DFT results

PBEsol predicts that the (110) surface of Sr3Zn3Ga (P-1) (8.4 Å film) has a mean distance to the nearest neighbour of 2.798 Å, a distance between the film's outermost nuclei of 7.946 Å and a shortest distance between two atoms of 2.479 Å.

HSE06 gives the (100) surface of In2GaAlTe4 (I-42m) (16.6 Å film) a mean distance to the nearest neighbour of 2.821 Å, a distance between the film's outermost nuclei of 15.80 Å and a shortest distance between two atoms of 2.613 Å.

PBEsol gives a (101) slab of Nb8Ru (slab thickness ca. 9 Å, Miller indices {310} in the underlying cubic lattice, Zr substitution at the outermost Nb positions) a mean distance to the nearest neighbour of 2.713 Å, a height between the outermost atoms of 8.255 Å and a distance from a replaced site to the nearest atom of the rest of the film of 2.659 Å.

r²SCAN gives the (11-20) facet of RbCrSe2 (R3m, #160) (t_film = 5.7 Å) (remark: doubtful: the cell's symmetry or starting geometry may have kept it from a lower structure) a mean distance to the nearest neighbour of 2.649 Å, a distance between the film's outermost nuclei of 5.241 Å and a shortest distance between two atoms of 2.363 Å.

r²SCAN gives the (110) facet of Ir3Ni (P4/mmm, #123) (t_film = 3.8 Å) a mean distance to the nearest neighbour of 2.489 Å, a distance between the film's outermost nuclei of 1.797 Å and a shortest distance between two atoms of 2.464 Å.

r²SCAN gives the (11-20) facet of NbAuSe2 (P63/mmc, #194) (t_film = 8.5 Å) a mean distance to the nearest neighbour of 2.476 Å, a distance between the film's outermost nuclei of 7.266 Å and a shortest distance between two atoms of 2.432 Å.

r²SCAN gives the (001) facet of moly disilicide (Pnma, #62) (t_film = 12.5 Å) a mean distance to the nearest neighbour of 2.488 Å, a distance between the film's outermost nuclei of 11.06 Å and a shortest distance between two atoms of 2.423 Å.

r²SCAN predicts that the (010) surface of Y2CoMnO6 (P21/c) (11.1 Å film) has a mean distance to the nearest neighbour of 1.963 Å, a distance between the film's outermost nuclei of 10.18 Å and a shortest distance between two atoms of 1.812 Å.

r²SCAN+D3(BJ) gives a sheet of Pt2STe3 (C2/m) (2 layers) a mean distance to the nearest neighbour of 2.548 Å, a height between the outermost atoms of 9.684 Å and a mean spacing of the layers of 6.244 Å.

PBEsol predicts that the (110) facet of BaZn2 (Imma, #74) (t_film = 4.2 Å) has a mean distance to the nearest neighbour of 2.737 Å, a distance between the film's outermost nuclei of 3.025 Å and a shortest distance between two atoms of 2.506 Å.

r²SCAN+D3(BJ) predicts that a two-dimensional structure of Ga2SeS (Imm2, #44) (2 layers thick) has a mean distance to the nearest neighbour of 2.362 Å, a height between the outermost atoms of 12.80 Å and a mean spacing of the layers of 7.971 Å.

r²SCAN gives the (110) facet of HgTl (Pm-3m, #221) (t_film = 13.3 Å) a mean distance to the nearest neighbour of 3.257 Å, a distance between the film's outermost nuclei of 10.78 Å and a shortest distance between two atoms of 3.205 Å.

HSE06 predicts that the (11-20) surface of Ga3AlPAs3 (P3m1) (9.9 Å film) has a mean distance to the nearest neighbour of 2.399 Å, a distance between the film's outermost nuclei of 8.430 Å and a shortest distance between two atoms of 2.296 Å.

HSE06 gives the (100) facet of NaAgF2 (C2/m, #12) (t_film = 10.9 Å) a mean distance to the nearest neighbour of 2.097 Å, a distance between the film's outermost nuclei of 9.286 Å and a shortest distance between two atoms of 2.039 Å.

r²SCAN gives the (001) surface of CdAs2 (P21/c) (12.3 Å film) a mean distance to the nearest neighbour of 2.468 Å, a distance between the film's outermost nuclei of 11.06 Å and a shortest distance between two atoms of 2.287 Å.

r²SCAN gives the (010) facet of Sc6Se2S3 (C2/m, #12) (t_film = 11.0 Å) a mean distance to the nearest neighbour of 2.568 Å, a distance between the film's outermost nuclei of 9.546 Å and a shortest distance between two atoms of 2.501 Å.